DFT results

Ga4Al3Sb7 [P1, No. 1], substitutional Zn on the Al site (site 1 of 2), substituted fraction x = 1/6 by optB88-vdW (remark: doubtful: it includes the strain energy of another functional's geometry) => substitution energy 0.51 eV
Y2Au2SiGe [Cm, No. 8] by PET-OMAD-S (machine-learned potential) => formation energy -0.90 eV/atom
CuAlSnSe4 [Imma, No. 74] by DFT-r2SCAN => lattice constant a 7.560 Å, lattice constant b 7.682 Å, lattice constant c 10.76 Å
ordered TaTe1.75S0.25 [Pm, No. 6] by OFR2 (remark: doubtful: it includes the strain energy of another functional's geometry) => energy of mixing from TaS2 and TaTe2 in the R3m structure -3.161 meV/atom